The Ga_Si–B_Si center in α-quartz SiO2 (space group No. 154) (energetically preferred configuration in each charge state) was studied in DD-r2SCAN (remark: the supercell may bias an open shell's anisotropy; not checked against measurements), where its slope of the formation energy with tensile biaxial strain in the (001) plane (charge -1, Fermi level at the valence band top) equals 2 meV/%, its slope of the formation energy with tensile strain under uniaxial stress along [100] (charge -1, Fermi level at the valence band top, minimum over orientations) equals -25 meV/% and its slope of the formation energy with tensile strain under uniaxial stress along [100] (charge -1, Fermi level at the valence band top, maximum over orientations) equals 32 meV/%.
gaseous Zr(OMe)2 (name: dimethoxozirconium) was studied in binary-encounter-Bethe (BEB) theory on G0W0 levels//ωB97X-D3(BJ) (remark: not checked against measurements; a ground state's spin is unsure; spin-contaminated), where its electron-impact ionization rate coefficient (Maxwellian electrons, kT = 2 eV) equals 2.6e-15 m³/s, its electron-impact ionization rate coefficient (Maxwellian electrons, kT = 3 eV) equals 1e-14 m³/s, its electron-impact ionization rate coefficient (Maxwellian electrons, kT = 5 eV) equals 3.9e-14 m³/s and its electron-impact ionization rate coefficient (Maxwellian electrons, kT = 10 eV) equals 1.4e-13 m³/s.
Within DFT-r2SCAN, a Zn atom (bonded to 4 O; 3.79 Å from the defect) at an O vacancy with one H 2.2 Å away (charge -1; as H on metal; the missing O was bonded to 1 Ga and 2 Zn; the metals nearest to the vacant site are In at 1.6 Å, In at 1.8 Å, Ga at 2.5 Å, Zn at 2.6 Å and Zn at 3.2 Å) in non-crystalline In–Ga–Zn oxide with [In]:[Ga]:[Zn] = 2:1:3 (remark: such values missed their lab check; a learned potential made the glass; the structure isn't a minimum in HSE06; metals trap two of the electrons, and in HSE06 such forms are almost never as stable as charge +1; includes a lasting rearrangement of the glass) is found to have a quadrupole coupling C_Q of ⁶⁷Zn of 27.6 MHz and a field-gradient asymmetry η of 0.76.
C_Si near the 4H-SiC(11-20)/SiO2 interface (site coordinated to 4 C in the 4H-SiC layer, at a distance of 3.8 Å from interface 1) was studied in HISS (remark: one site in one model; shallow levels aren't counted), where its stable charge across the gap of 4H-SiC equals 0.00 e.
Co_Zr in monoclinic ZrO2 (space group No. 14) (charge +1, spin 2, about C1 symmetry, nucleus: O with 1 Co at 1.94 Å and 3 Zr at 2.23 to 2.35 Å, 1.94 Å from the atom with the most spin) was studied in DFT-HSE06 (remark: a lower, rearranged state exists; the ground state is unsure), where its principal ¹⁷O hyperfine value (smallest in size) equals -0.13 MHz, its principal ¹⁷O hyperfine value (middle in size) equals -4.88 MHz, its principal ¹⁷O hyperfine value (largest in size) equals -6.29 MHz and its core-polarization part of the isotropic ¹⁷O hyperfine coupling equals 0.51 MHz.
polar orthorhombic (Pca21) Hf0.5Zr0.5O2 with Be on 3.12% of the cation sites and compensating vacancies on 1.56% of the O sites (in-plane cell vectors of the polar phase's (001) plane scaled by -2% biaxial strain, own orientation of lowest energy, one special quasi-random Zr16Hf15BeO63 cell) was studied in DFT (LDA) (remark: not checked against measurements), where its calculated band gap (counting any defect levels) equals 3.8 eV.
one Bi atom adsorbed on Si(111) with each topmost Si atom capped by a single H was studied in transition-state theory on rev-vdW-DF2 (remark: the same calculation in r2SCAN+rVV10 missed its lab check on barriers; the search for paths was incomplete; it has partly or wholly broken a bond of the surface; assumes that the spin changes freely along the path; the prefactor is assumed, and may be tenfold off), where its rate per path of hopping in the easiest direction (25 °C) equals 1.4e-06 s⁻¹, its rate per path of hopping in the easiest direction (100 °C) equals 0.0096 s⁻¹, its rate per path of hopping in the easiest direction (250 °C) equals 250 s⁻¹ and its rate per path of hopping in the easiest direction (400 °C) equals 76000 s⁻¹.
the aqueous reaction HF + C6H8O3Si (SMILES O[Si](O)(O)c1ccccc1) → SiF(OH)3 + C6H6 (SMILES c1ccccc1) (un-ionized molecules at 1 M in pure water, without explicit solvation) was studied in PBE0-D3(BJ)/SMD//B3LYP-D4 (remark: checked against only a few measurements; the continuum hydrates HF too weakly), where its Gibbs energy of reaction at 25 °C equals -136.5 kJ/mol.